First-principles data

Formula & Space group & System & Theory & Result \\
\hline
Nb2WO8 & Cmmm & - & PET-OMat-S (machine-learned potential) & Γ-point frequency of the computational cell's topmost phonon branch 846.6 cm-1 \\
TaCu$_{3}$Se$_{2}$S$_{2}$ & Cmm2, #35 & - & DFT-PBE & Γ-point frequency of the computational cell's topmost phonon branch 399.3 cm-1; mixing energy relative to Cu$_{3}$TaS$_{4}$ and Cu$_{3}$TaSe$_{4}$ in the P$\bar{4}$3m structure -2.967 meV atom⁻¹ \\
Sn$_{4}$PbSrBa$_{2}$O$_{12}$ & I4/mmm, #139 & - & SevenNet-l3i5 (machine-learned potential) & Γ-point frequency of the computational cell's topmost phonon branch 731.5 cm-1 \\
InGa3Te4 & I-42m & - & PET-MAD-S 1.6 (machine-learned potential) & Γ-point frequency of the computational cell's topmost phonon branch 212.3 cm-1 \\
ordered Sn$_{0.125}$Si$_{0.875}$ & P$\bar{4}$3m, #215 & - & DFT-PBEsol & Γ-point frequency of the computational cell's topmost phonon branch 475.2 cm-1; ΔH$_{mix}$ from the Fd$\bar{3}$m end members Si and Sn 78.69 meV atom⁻¹ \\
ordered Sn$_{0.5}$Si$_{0.5}$C & P$\bar{4}$m2, #115 & - & MS2 & Γ-point frequency of the computational cell's topmost phonon branch 731.1 cm-1 \\
CdCaSbI & Pmm2, #25 & - & PET-OMat-S+D3(BJ) (machine-learned potential) & Γ-point frequency of the computational cell's topmost phonon branch 210.6 cm-1 \\
Cs$_{2}$H$_{4}$AsPO$_{8}$ & Pm, #6 & - & MACE-MPA-0+D3(BJ) (machine-learned potential) & Γ-point frequency of the computational cell's topmost phonon branch 2849 cm-1 \\
AlB2N3 & - & sheet & PBE+D4 & Γ-point frequency of the computational cell's topmost phonon branch 1187 cm-1 \\
La2Pt2BiSb & P-4m2 & - & DFT (r2SCAN) & Γ-point frequency of the computational cell's topmost phonon branch 162.6 cm-1; mixing energy relative to LaPtBi and LaPtSb in the F$\bar{4}$3m structure 0.536 meV atom⁻¹ \\
KTaO3 & P4mm & - & DFT-PBEsol & Γ-point frequency of the computational cell's topmost phonon branch 919.9 cm-1 \\
In2AlP2As & I-4m2 & - & GFN1-xTB (tight binding) & Γ-point frequency of the computational cell's topmost phonon branch 366.1 cm-1 \\